Simulation summary

DFT (r2SCAN) predicts that Mg on Si's site next to N on C's site in 4H-SiC in P63mc (4H polytype, charge -1, Cs symmetry, local vibrational mode: the highest of 2, in a phonon gap) (remark: its lab check passed, but had no case like this) has an isotope shift of the harmonic wavenumber (¹⁵N in place of ¹⁴N at the defect's N) of -14.4 cm-1.
DFT (r2SCAN) gives an Al atom occupying a Si lattice site neighboring a C atom occupying a Si lattice site in low quartz (SiO2) (charge -1, C1 symmetry, local vibrational mode: the 4th highest of 5, in a phonon gap) (remark: its lab check passed, but had no case like this) an isotope shift of the harmonic wavenumber (¹³C in place of ¹²C at the defect's C) of -10.1 cm-1.
DFT (r2SCAN) gives a substitutional Te atom neighboring O at an interstitial site in Si-I (charge 0, Cs symmetry, local vibrational mode: the 2nd highest of 2, mostly of atoms other than the defect's O) (remark: a nearby empty level may soften the modes too much) an isotope shift of the harmonic wavenumber (¹⁸O in place of ¹⁶O at the defect's O) of -2.2 cm-1.
DFT (r2SCAN) predicts that a Si atom occupying a Hf lattice site neighboring N at an interstitial site in m-HfO2 (charge -1, at a 4-fold site of O, C1 symmetry, local vibrational mode: the highest of 4, mainly a stretch of O-N) (remark: its lab check passed, but had no case like this) has an isotope shift of the harmonic wavenumber (³⁰Si in place of ²⁸Si at the defect's Si) of -0.9 cm-1, an isotope shift of the harmonic wavenumber (¹⁵N in place of ¹⁴N at the defect's N) of -13.7 cm-1 and an isotope shift of the harmonic wavenumber (¹⁸O in place of ¹⁶O at an O 1.45 Å from the defect's N) of -25.2 cm-1.
DFT (r2SCAN) gives a B atom occupying a Si lattice site neighboring H at an interstitial site in β-Si3N4 (charge 0, C1 symmetry, local vibrational mode: the 4th highest of 4, in a phonon gap) (remark: its lab check passed, but had no case like this; may lie within the host's longitudinal optical band) an isotope shift of the harmonic wavenumber (D in place of the defect's H) of -13.4 cm-1 and a harmonic H/D wavenumber ratio (D in place of the defect's H) of 1.018.
DFT (r2SCAN) predicts that a C atom occupying an O lattice site neighboring a Ga atom occupying an Al lattice site in α-Al2O3 in #167 (charge +2, C1 symmetry, local vibrational mode: the only one) (remark: its lab check passed, but had no case like this) has an isotope shift of the harmonic wavenumber (¹³C in place of ¹²C at the defect's C) of -25.5 cm-1 and an isotope shift of the harmonic wavenumber (¹⁸O in place of ¹⁶O at an O 1.52 Å from the defect's C) of -5.2 cm-1.
DFT (r2SCAN) predicts that a vacancy on the Ga sublattice neighboring H at an interstitial site in alpha-GaN (charge -1, C1 but nearly Cs symmetry, local vibrational mode: the highest of 4, mainly a stretch of N-H) has an isotope shift of the harmonic wavenumber (D in place of the defect's H) of -882.8 cm-1, a harmonic H/D wavenumber ratio (D in place of the defect's H) of 1.369 and an isotope shift of the harmonic wavenumber (¹⁵N in place of ¹⁴N at an N 1.03 Å from the defect's H) of -7.2 cm-1.
DFT (r2SCAN) gives a C atom occupying an O lattice site neighboring a C atom occupying an O lattice site in bixbyite In2O3 in #206 (charge +4, C1 symmetry, local vibrational mode: the 5th highest of 6 found about its light atoms, shared by the defect's C and C) (remark: its lab check passed, but had no case like this; further local modes may be missing) an isotope shift of the harmonic wavenumber (¹³C in place of ¹²C at both of the defect's C) of -23.7 cm-1.